HISS gives MgTiZnGa in No. 47 a density of electronic states g(E) within roughly 0.2 eV on either side of the Fermi level of 0.288 states/eV per atom and an average band velocity magnitude at EF of 6.245 10⁵ m/s.
DFT-HSE06 gives Zr6AuAg in Pm-3 a density of electronic states g(E) within roughly 0.2 eV on either side of the Fermi level of 0.754 states/eV per atom.
SCAN+rVV10 predicts that RuPdZn2 in No. 225 has a density of electronic states g(E) within roughly 0.2 eV on either side of the Fermi level of 0.629 states/eV per atom and an average band velocity magnitude at EF of 5.350 10⁵ m/s.
HSE12s+SOC predicts that MoZn2Ga in No. 123 has a density of electronic states g(E) within roughly 0.2 eV on either side of the Fermi level of 0.484 states/eV per atom and an average band velocity magnitude at EF of 4.531 10⁵ m/s.
DFT-PBEsol predicts that LuTi2InC in P4/mmm (on the lattice of ScTi2InC) has a density of electronic states g(E) within roughly 0.2 eV on either side of the Fermi level of 0.632 states/eV per atom.
PBEsol+SOC gives WCuSe2 in No. 186 a density of electronic states g(E) within roughly 0.2 eV on either side of the Fermi level of 0.399 states/eV per atom.
DFT-r2SCAN gives Ti2NiGa in P4/mmm (on the lattice of Sc2NiGa) a density of electronic states g(E) within roughly 0.2 eV on either side of the Fermi level of 0.821 states/eV per atom, an average band velocity magnitude at EF of 2.492 10⁵ m/s, a spin polarisation of the electronic states near the Fermi level of 14.53 %, a maximum local spin moment of 0.739 μB, a Drude plasma energy ħω_p averaged over directions of 3.314 eV and an in-plane Drude plasma frequency of 3.579 eV.
WC predicts that Ni2CuGa in P4/mmm (+4.5% shear strain between [110] and [001]) has a density of electronic states g(E) within roughly 0.2 eV on either side of the Fermi level of 0.318 states/eV per atom.